First-principles data

Within DFT (r2SCAN), MgMnTe2 in R-3m, #166 is found to have an energy of formation of -0.7 eV/atom.